Simulation summary

crystal, symmetry, system, theory, remark, result
amorphous InGaZnO4 with a surface OH density of 6.9 nm⁻², -, "band of the symmetric C-H stretch of CH3 bonded to C (3 modes per cell) at the reacting site before the step O-SiH2(NHtBu)* + H2O → O-SiH2(OH)* + tBuNH2 (earlier: SiH2(NHtBu)2 binds at O-H and loses NHtBu as tBuNH2), cell area 1.2 nm²", DFT-PBEsol, "such values missed their lab check in r2SCAN+rVV10; one small patch, and a learned potential made the glass", harmonic wavenumber (intensity-weighted mean) 2933 cm-1
Ru(0001) with no preadsorbed species, -, "band of the rock of CH3 bonded to C (4 modes per cell) at the reacting site after the step ZnEt* → Zn* + Et* (earlier: ZnEt2 dissociates at its bond to Et), cell area 1.0 nm²", r²SCAN+rVV10, such values missed their lab check in r2SCAN+rVV10; the product may have lower forms, harmonic wavenumber (intensity-weighted mean) 998 cm-1; harmonic wavenumber with D in place of H 753 cm-1
α-cristobalite SiO2(101) with 4.9 single silanols per nm², -, "band of the Sn-O stretch of OH bonded to Sn (the lower in wavenumber of 2 such; one mode per cell) at the reacting site before the step Sn-O-H* + HfCl4 → Sn-O-HfCl3* + HCl (earlier: SnCl4 binds at O-H and loses Cl as HCl, then H2O replaces the grafted group's Cl with OH, releasing HCl (three times)), 1.6 nm² cell", r²SCAN+rVV10, such values missed their lab check in r2SCAN+rVV10, harmonic wavenumber 551 cm-1
hydroxylated (-111)-oriented monoclinic HfO2 surface with 2.3 × 10¹⁴ terminal and 2.3 × 10¹⁴ bridging OH per cm², -, "band of the symmetric C-H stretch of CH2 bonded to C and Ga (one mode per cell) at the reacting site after the step O-H* + GaEt3 → O-GaEt2* + C2H6, cell area 1.3 nm²", DFT-PBEsol, such values missed their lab check in r2SCAN+rVV10; the product may have lower forms, harmonic wavenumber 2942 cm-1
β-Si3N4(0001) with NH2 and NH coverages of 6.0 and 6.0 nm⁻², -, "band of the wag of CH2 bonded to two C (mixed with the bend of CH bonded to two C and Ru; C-C stretch of CH bonded to two C and Ru; one mode per cell) at the reacting site after the step N-H* + Ru(EtCp)(dmpd) → N-Ru(EtCp)* + Hdmpd (dmpd = 2,4-dimethylpentadienyl), cell area 1.5 nm²", DFT-PBEsol, such values missed their lab check in r2SCAN+rVV10; the product may have lower forms, harmonic wavenumber 1291 cm-1
Mo(110) with no preadsorbed species, -, "band of the C-H stretch of CH bonded to two C and Mo (one mode per cell) at the reacting site after the step RuCp2 → Ru(C5H5)* + C5H5*, cell area 1.1 nm²", DFT-PBEsol, such values missed their lab check in r2SCAN+rVV10; the product may have lower forms, harmonic wavenumber 3117 cm-1
GaN, -, "fluorine interstitial adjacent to a phosphorus-on-nitrogen substitution, charge +3, C1 symmetry, local vibrational mode: the 2nd highest of 5, in a phonon gap", HSE06 at r²SCAN's lattice, "its lab check passed, but had no case like this; the structure may be metastable in r2SCAN", harmonic wavenumber 481 cm-1
otherwise H-covered Si(001)-2×1, -, "band of the antisymmetric C-H stretch of CH3 bonded to Si (2 modes per cell) at the reacting site after the step SiH3CH3(g) → SiH3* + CH3* (at the two atoms of one dimer (bare Si and bare Ge)), 2.4 nm² cell", r²SCAN+rVV10, the product may have lower forms, harmonic wavenumber (intensity-weighted mean) 3101 cm-1; anharmonic wavenumber (Morse estimate) 2973 cm-1; harmonic wavenumber with D in place of H 2295 cm-1
"Ir(111), with a quarter layer of O in fcc hollows (2×2)", -, "band of the C-C stretch of CH bonded to two C and Ru (the lower in wavenumber of 2 such; 2 modes per cell) at the reacting site after the step RuCp2 → C10H9Ru* + H* (RuCp2 dissociates at a C-H bond of a ring), cell area 1.0 nm²", r²SCAN+rVV10, such values missed their lab check in r2SCAN+rVV10; the product may have lower forms, harmonic wavenumber (intensity-weighted mean) 1133 cm-1; harmonic wavenumber with D in place of H 1081 cm-1
monoclinic ZrO2, P21/c, "N on O's site next to Y on Zr's site, charge +1, at a 3-fold site of O, C1 symmetry, local vibrational mode: the only one, mainly a stretch of O-N", PBEsol at r²SCAN's lattice, "its lab check passed, but had no case like this", harmonic wavenumber 1005 cm-1
4H-SiC, -, "magnesium-on-silicon substitution adjacent to a gallium-on-silicon substitution, 4H polytype, charge 0, Cs symmetry, local vibrational mode: the 3rd highest of 3, mostly of atoms other than the defect's Mg, in a phonon gap", DFT-r2SCAN, "its lab check passed, but had no case like this", harmonic wavenumber 648 cm-1; harmonic wavenumber (²⁶Mg in place of ²⁴Mg at the defect's Mg) 647 cm-1
theta-Al2O3, -, "hydrogen interstitial adjacent to a magnesium-on-aluminum substitution, charge 0, C1 symmetry, local vibrational mode: the highest of 2, mainly a stretch of O-H", HSE06 at r²SCAN's lattice, "rough, as the stretch pulls hard on its neighbours", harmonic wavenumber 3387 cm-1
cubic BAs, #216, "missing boron atom adjacent to a carbon-on-arsenic substitution, charge -1, C3v symmetry, local vibrational mode: the 3rd highest of 5, mostly of atoms other than the defect's C, in a phonon gap", PBEsol at r²SCAN's lattice, "its lab check passed, but had no case like this; the ground state's spin is unsure; another spin is lower in r2SCAN", "harmonic wavenumber (64-site cell, one k-point) 534 cm-1"